compound, space group, method, remark, "E_mix (ref. MnSO4 and FeSO4, both Cmcm) [meV atom⁻¹]"
MnFeS2O8, C2/m, HSE06, doubtful: it includes the strain energy of another functional's geometry, -0.348